Calculations on a NiSb(10-10) [P6<sub>3</sub>/mmc] contact on CaZn<sub>2</sub>P<sub>2</sub>(10-11) [P-3m1] with r2SCAN+rVV10 with HSE06 band edges (remark: this method failed a lab check: a barrier's change between two metals on one substrate) yield an electron barrier of 1.28 eV and a hole barrier of 0.21 eV. With r2SCAN with HSE06 band edges, we obtain for a MoSi<sub>2</sub>/Si(110) Schottky junction, with Pt segregation (remark: this method failed its lab check) an electron barrier of 0.78 eV and a hole barrier of 0.34 eV. Calculations on the Cu(100)/single-layer HfS<sub>2</sub> junction with r2SCAN+rVV10 with HSE06 band edges (remark: this method failed a lab check: a barrier's change between two contacts, against spectra) yield an electron barrier of 0.278 eV and a hole barrier of 1.775 eV. Calculations on Ag3In on 3C-SiC(110) with r2SCAN with HSE06 band edges (remark: this method failed its lab check) yield an electron barrier of 0.80 eV and a hole barrier of 1.42 eV. Calculations on Zr substituting for Ni at the NiGe(010)/Ge(001) interface (1.55×10¹⁴ per cm²) with r2SCAN meta-GGA (remark: another sort of site lies lower; the Fermi level reaches a band edge; a lone dopant may differ; an idealized interface; this method failed its lab check) yield an electron barrier of 0.36 eV and a hole barrier of 0.00 eV. With r2SCAN with HSE06 band edges, we obtain for an Y<sub>3</sub>Si<sub>5</sub>/Si(111) Schottky junction, with Hf segregation (remark: this method failed its lab check) an electron barrier of 0.11 eV and a hole barrier of 1.01 eV. With r2SCAN with HSE06 band edges, we obtain for Ir on InAs(110) (remark: this method failed a lab check: a barrier's change between two contacts on one III–V crystal; this method failed a lab check: a barrier's change between two nitrides or other such compounds on Si or Ge) an electron barrier of -0.57 eV and a hole barrier of 0.82 eV. Calculations on La5Si3 on diamond(001) with r2SCAN with HSE06 band edges (remark: this method failed its lab check) yield an electron barrier of 4.19 eV and a hole barrier of 1.11 eV. With r2SCAN with HSE06 band edges, we obtain for W2B on BP(001) (remark: this method failed its lab check) an electron barrier of 1.23 eV and a hole barrier of 0.72 eV. Calculations on P-3m1 TiSe2(0001) on Pmn21 AgCd2GaS4(110) with r2SCAN+rVV10 with HSE06 band edges (remark: this method failed a lab check: a barrier's change between two metals on one substrate) yield an electron barrier of 1.32 eV and a hole barrier of 0.91 eV. With r2SCAN with HSE06 band edges, we obtain for a Be<sub>5</sub>Au/SiGe(001) Schottky junction (remark: this method failed its lab check) an electron barrier of 0.76 eV and a hole barrier of 0.28 eV. Calculations on a Ca(100) [Fm-3m] contact on AlInN<sub>2</sub>(100) [Pmc2<sub>1</sub>] [wurtzite (11-20)] with r2SCAN+rVV10 with HSE06 band edges (remark: this method failed a lab check: a barrier's change between two metals on one substrate) yield an electron barrier of 1.36 eV and a hole barrier of 1.15 eV.